Computed values

1. TlAgSe (space group P4/nmm, no. 129): HSE06 hybrid DFT optical transition energy (median) 3.828 eV
2. Cu3Ru3Ir2 (space group P-6m2, no. 187), 1 + 1 superlattice: PET-OMAD-S (machine-learned potential) G_Hill 94.13 GPa, E_VRH 252.2 GPa, highest Γ-point phonon frequency of the simulation cell 255.2 1/cm, ν_H 0.340, longitudinal sound velocity v_l (polycrystalline) 5.245 km s⁻¹, S-wave velocity of the polycrystalline material 2.585 km s⁻¹
3. NiTi (space group P21/m, no. 11): PET-OMat-S (machine-learned potential) heat of formation -0.40 eV/atom; vs measured: NiTi (phase not stated): formation enthalpy = -67 kJ/mol (298 K)
4. Zr2PdPtCu2In2 (space group P-4m2, no. 115), 1 + 1 superlattice: AM05 average DOS within approximately ±0.4 eV of the Fermi level 0.436 states/eV per atom
5. NbTaAl (space group P63/mmc, no. 194): r2SCAN+rVV10 (remark: doubtful: it includes the strain energy of another functional's geometry) heat of formation -0.21 eV/atom
6. rock-salt magnesium telluride: DFT-LDA onset of the high-absorption region (α ≥ 10/μm) 2.487 eV, reflectivity at 589 nm 33.20 %, index of refraction n for 589 nm light 3.719, extinction coefficient k at 589 nm 0.003, index of refraction n for 193 nm light 1.187, extinction coefficient k at 193 nm 2.764
7. uranium disilicide (space group I41/amd, no. 141): PBEsol+SOC calculated band gap 0.00 eV
8. Sn2SeS (space group P-1, no. 2), 2 + 2 superlattice: GLLB-SC calculated band gap 0.73 eV
9. Pt3Al (space group Pm-3m, no. 221): r2SCAN meta-GGA average volume per atom 14.7 A^3/atom
10. RbBaP (space group F-43m, no. 216): HSE06 hybrid DFT volumetric mass density 3.580 g/cm3, mean distance to the closest neighbouring atom 3.369 angstrom, a-axis lattice constant 7.780 angstrom, average distance from Rb to its 4 nearest neighbors 3.369 angstrom
11. Sr2Sb2O4BrCl (space group Pm), 1 + 1 superlattice: HSE06 hybrid DFT heat of formation -2.11 eV/atom
12. VMoGe4 (space group Cmmm, no. 65), 1 + 1 superlattice: DFT-LDA average volume per atom 14.3 A^3/atom
13. Ti4TeSSe6 (space group Pm): MN15-L average DOS within approximately ±0.4 eV of the Fermi level 0.287 states/eV per atom
14. CaBeSbH (space group P3m1, no. 156): HSE06 hybrid DFT average volume per atom 17.3 A^3/atom
15. Sn6TeSe (space group Pmmm), 1 + 1 superlattice: SevenNet-0 (machine-learned potential) G_Hill 18.43 GPa, E_VRH 47.77 GPa, ν_H 0.296, longitudinal sound velocity v_l (polycrystalline) 3.148 km s⁻¹, S-wave velocity of the polycrystalline material 1.696 km s⁻¹, Debye temperature from elastic constants 181.9 K
16. TaSeS (space group R3m), 2 + 2 superlattice: DFT-LDA average DOS within approximately ±0.4 eV of the Fermi level 0.655 states/eV per atom
17. YScAu2Cd2 (space group P4/mmm, no. 123), 3 + 3 superlattice: PET-OMat-S (machine-learned potential) heat of formation -0.54 eV/atom
18. YBiO3 (space group P3m1), 1 + 1 superlattice: BLYP bulk modulus 119 GPa
19. Y3HfO (space group Pm-3m, no. 221): DFT (PBEsol) a-axis lattice constant 4.754 angstrom, volumetric mass density 7.127 g/cm3, mean distance to the closest neighbouring atom 2.574 angstrom, average distance from Hf to its 12 nearest neighbors 3.362 angstrom
20. TiNbIr2SiGe (space group P3m1, no. 156), 1 + 1 superlattice: r2SCAN+SOC (remark: doubtful: the cells may differ in a second way, such as a distortion that only some of them made, so their differences needn't come from the stated change) heat of formation -0.76 eV/atom
21. Zr2Co2Pd (space group Immm, no. 71): r2SCAN meta-GGA heat of formation -0.32 eV/atom
22. ScCuSi (space group Pnma, no. 62): r2SCAN meta-GGA average volume per atom 15.6 A^3/atom
23. Ag2Au (space group P-3m1, no. 164): r2SCAN meta-GGA average volume per atom 17.4 A^3/atom
24. niobium disulfide (space group R-3m, no. 166): GFN1-xTB (tight binding) average volume per atom 16.0 A^3/atom
25. Rb2MnBr4 (space group I4/mmm, no. 139): DFT (PBEsol) (remark: not the ground state) heat of formation -1.45 eV/atom
26. TaVNi6 (space group Pmm2, no. 25), 1 + 1 superlattice: r2SCAN meta-GGA average volume per atom 11.5 A^3/atom
27. Ni2BiSb (space group Amm2, no. 38): DFT (PBEsol) average volume per atom 17.3 A^3/atom
28. Zr4RhAg (space group Cmmm): DFT (PBEsol) average DOS within approximately ±0.4 eV of the Fermi level 0.645 states/eV per atom
29. Sc4CuAuZnAl (space group P3m1, no. 156), 3 + 3 superlattice: MACE-MPA-0 (machine-learned potential) G_Hill 39.88 GPa, E_VRH 101.6 GPa, ν_H 0.274, longitudinal sound velocity v_l (polycrystalline) 4.680 km s⁻¹, S-wave velocity of the polycrystalline material 2.610 km s⁻¹, Debye temperature from elastic constants 324.9 K
30. W4Ir2PtAg (space group Pmm2, no. 25): SG4 heat of formation -0.06 eV/atom
31. Ac2H2ClFI2 (space group R3m, no. 160), 1 + 1 superlattice: LMBJ (remark: doubtful) effective mass of electrons 2.53 mₑ
32. Cr3Mo3Si2 (space group R-3, no. 148), 2 + 2 superlattice: PET-OMat-S (machine-learned potential) bulk modulus 232 GPa